Calculated properties

With r2SCAN meta-GGA, we obtain for Ba2PbAmO6 (P-1) a hole mass (at 3° from the normal to the ab plane) of 0.46 m_e, a hole mass (at 4° from a) of 4.8 m_e and a hole mass (at 5° from b) of 4.8 m_e. With HSE06 hybrid DFT, we obtain for Ag₅Cu₃F₁₂ (P6̄2m) a calculated band gap of 0.0 eV. Calculations on C18H10Cl2N2O2 (P-1) with r2SCAN+rVV10 yield an elastic constant (C45) of 1.3 GPa, an elastic constant (C46) of 1.7 GPa and an elastic constant (C56) of 1.2 GPa. With r2SCAN meta-GGA, we obtain for Ca₂HoTaO₆ (P2₁/c) a shear modulus of 86.5 GPa, a Young's modulus of 219 GPa, a Poisson ratio of 0.27, a density of 6.68 g/cm³, a hydrostatic bulk modulus of 156 GPa and a universal anisotropy index of 0.17.